Calculated properties

## monoclinic Ca2HfGeO6 (#14), partner: Al(001)
r2SCAN+rVV10 results
adhesion energy per unit area on Al(001) calculated with r2SCAN+rVV10: 1.54 J/m^2

## D022 ZrAl3 (I4/mmm), partner: Al(001)
r2SCAN+rVV10 results
adhesion energy per unit area on Al(001) calculated with r2SCAN+rVV10: 3.71 J/m^2
r2SCAN+rVV10 wetting ratio with Al(001): 1.51